Simulation summary

Crystal & System & Theory & Remark & ΔE_seg from a substitutional site in bulk TiSi2 (negative = attractive) [eV] \\
\hline
C54 TiSi2 with Zn substituted on Si sites at the (011) twin boundary & replacing Si at 2.0 Å from the GB plane, one solute per 1.13 nm² of boundary, axes chosen so that a < b < c & DFT (r2SCAN) & not checked against measurements & -0.08 \\